First-principles data

Crystal	Space group	System	Method	Largest local magnetic moment on any atom [μ_B]	Minimum atomic magnetic moment m_min (negative when opposite to the largest moment) [μ_B]	sum of local magnetic moments per 3-atom cell [μ_B]
vanadium disilicide	P6_222, no. 180	free-standing 0.21 nm thick (0001) film, 1-atom-thick layer	PBEsol on rescaled r2SCAN geometries	2.35	-0.01	2.33